compound, space group, system, functional, remark, result
"Sc-doped polar orthorhombic (Pca2_1) HfO2 with Sc on 6.25% of cation sites, compensating vacancies on 1.56% and uncompensated vacancies on 1.56% of the O sites", -, "stress-free, one quasi-random Hf30Sc2O62 cell, single domain, axis 1 the long one and 3 along the polarization as counted from fluorite", DFT-LDA, not checked against measurements, "33 component of the piezoelectric strain tensor d -2.8 pm/V; 31 component of the piezoelectric strain tensor d -0.9 pm/V; 32 component of the piezoelectric strain tensor d -1.8 pm/V; 15 component of the piezoelectric strain tensor d -1.2 pm/V; 24 component of the piezoelectric strain tensor d 8.4 pm/V; thin-film piezoelectric coefficient d33,f along c, substrate-clamped -3.69 pm/V"
amorphous InGaZnO_x (In/Ga/Zn molar ratio 5/1/3), -, "Zn atom (bonded to 4 O at 1.86 to 2.23 Å), defect-free, quenched sample 4", r²SCAN, such values missed their lab check; a learned potential made the glass, electric quadrupole interaction constant C_Q(⁶⁷Zn) 37.8 MHz; asymmetry parameter of the nuclear quadrupole interaction 0.16
otherwise uncovered silicon (001) surface with 2×1 periodicity, -, "reaction SiH2* → SiH* + H* (decomposition of an adsorbed fragment; the group's H moves to a surface Si atom that is bonded to its site) bridging neighbouring atoms of two dimers in one row (Si and Si), 2.36 nm² cell", rev-vdW-DF2//r2SCAN+rVV10, r2SCAN+rVV10 missed its lab check on barriers; the reference surface relaxed to a lower form, activation energy barrier (Ea) 0.75 eV; activation energy for the back reaction 0.77 eV
amorphous In-Zn mixed oxide with a molar In-to-Zn ratio of 2:1, -, "O atom (neighbours Zn at 1.97 Å (which has 4 O), In at 2.16 Å (7 O), In at 2.18 Å (5 O), In at 2.21 Å (5 O); 2.51 Å from the defect) at interstitial H (charge -1; as H on metal; nearest metals In at 1.9 Å, In at 1.9 Å, In at 3.0 Å, In at 3.1 Å and In at 3.4 Å)", HSE06 on r2SCAN geometries, such values missed their lab check; a learned potential made the glass; the structure isn't a minimum in HSE06; usually not the lowest form at this charge, ¹⁷O NMR quadrupolar coupling parameter C_Q 1.44 MHz; asymmetry parameter of the nuclear quadrupole interaction 0.31
non-crystalline SiO2 carrying 4.1 OH per nm² of surface, -, "surface Si atom (bonded to 3 O, and to F of the adsorbate; 1.2 Å below the adsorbate-free surface's top heavy atom) beside reacted BF3 (split into BF2 (on O) and F (on Si)), coverage 0.69 per nm²", r2SCAN on r2SCAN+rVV10 geometries, "one small patch, and a learned potential made the glass; the surface is metastable, as it has a lower form; other products may be lower", "atoms-in-molecules (AIM) charge on Si in the ground state 3.24 e; final-state partial charge on Si from Bader analysis, including the charge of the core hole 3.53 e"
β-Si3N4, -, "iron interstitial (Fe_i), net spin 2 μB at charge 0 and 3 μB at charge -1, in a metastable form at charge 0", DD-r2SCAN, "a lower electronic state was found; from an extrapolated curve; such barriers missed their lab check, and real ones can be far lower", classical hole capture barrier at charge -1 from the configuration coordinate diagram 2.26 eV
baddeleyite (ZrO2), -, "ruthenium-on-zirconium substitution (Ru_Zr), net spin 1 μB at charge -1 and 0 μB at charge -2", r²SCAN, "the host also self-traps holes; such barriers missed their lab check, and real ones can be far lower", "activation barrier for capture of a hole at charge -2, Marcus model 1.86 eV"
NiAl, Pm-3m, "ledge along [011] on the (100) surface terminated by the Al layer, unreconstructed, one layer high, from the vicinal (3 -1 1) surface with terraces 6.1 Å wide, second lowest-energy edge termination in PBEsol at midway chemical potentials, whose least coordinated atom is Al with 6 neighbours, stoichiometric", LDA on rescaled PBEsol geometries, the same calculation in r2SCAN+rVV10 missed its lab check, energy to form one repeat length of step edge 460 meV; ledge energy per unit length 114.5 meV/Å
zincblende GaAs, F-43m, "erbium-on-gallium substitution (Er_Ga), neutral, 1e20 defects/cm³, 300 K, relaxation-time approximation", HSE06 (partly with r2SCAN force constants) + T-matrix and Boltzmann transport, "the same calculation in r2SCAN missed its lab check; from a small supercell, whose images affect the defect strongly", frequency up to which the spectral thermal conductivity integrates to 50% of κ_lat 2.2 THz; phonon mean free path ℓ at which the normalised accumulated κ is 50% 89 nm
macedonite (PbTiO3), -, -, r2SCAN+rVV10 with PBEsol's Born charges and ε∞, "this method missed its lab check; functionals give different forms of the perovskite cell; the cell is polar, so this may be a frozen ferroelectric's response", static dielectric constant ε0 (at 0 K) 68.4
single Ti dopant replacing a host atom 4.6 Å under the Nb(110) surface, -, -, rev-vdW-DF2, this method missed its lab check on pure metals, Ti_Nb defect formation energy with chemical potentials from solid Ti and solid Nb 0.06 eV
"dissociation of H from adsorbed AlH3(N(CH3)3), leaving AlH2(N(CH3)3)* with H* also adsorbed, at Ni(111)", -, -, harmonic transition-state theory on RPBE//rev-vdW-DF2, it probably has a faster way to split, log10 of the rate constant of the forward reaction in s⁻¹ at 200 °C 13.0; log10 of the rate constant of the forward reaction in s⁻¹ at 300 °C 13.0; log10 of the rate constant of the forward reaction in s⁻¹ at 400 °C 13.1; log10 of the backward rate constant in site⁻¹ s⁻¹ at 300 °C and unit coverages 11.4; log10 of the reaction probability per gas-surface collision at 300 °C 0.0
"Ge(100)-(2×1), with one OH and one H on each dimer, and every OH on the same side of the row", -, "gain peak (mostly the symmetric C-H stretch of CH3 bonded to N) in the infrared difference spectrum (after less before, reacting groups only, field normal to the surface, 20 cm-1 line width) of the step O-H* + Hf(NMe2)4 → O-Hf(NMe2)3* + HNMe2, 1.3 nm² cell", r2SCAN+rVV10, the product may have lower forms, harmonic vibrational frequency 2939 cm-1
amorphous InGaZnO_x (In/Ga/Zn molar ratio 1/3/6), -, "Zn atom (bonded to 4 O at 1.95 to 2.05 Å), defect-free, quenched sample 2", LAK on r2SCAN geometries, "such values missed their lab check; a learned potential made the glass; the sign means little, as η is near 1", electric quadrupole interaction constant C_Q(⁶⁷Zn) -7.0 MHz
amorphous InGaZnO_x (In/Ga/Zn molar ratio 2/1/1), -, "O atom (neighbours Ga at 1.82 Å (which has 4 O), Zn at 1.88 Å (4 O), Zn at 2.01 Å (4 O), Ga at 2.22 Å (5 O); 3.53 Å from the defect) at an O vacancy (charge +2; the missing O was bonded to 2 In and 2 Zn; nearest metals Zn at 1.8 Å, Zn at 2.1 Å, In at 2.3 Å, In at 2.7 Å and Ga at 3.3 Å)", LAK ΔSCF on r2SCAN geometries, "not checked against measurements; a learned potential made the glass; includes a lasting rearrangement of the glass; without the cell's charged background, about 0.2 eV higher per unit of positive charge", core-electron binding energy shift ΔCEBE of O 1s from the O mean in the defect-free film 0.35 eV
RhSi, P213, "freestanding [100]-oriented nanowire, 0.59 nm in diameter,, 10 atoms per repeat, as Rh5Si5", PBEsol on rescaled r2SCAN geometries, this method missed its lab check on elements' work functions; partly reconstructed from the ideal cut, electron work function 4.76 eV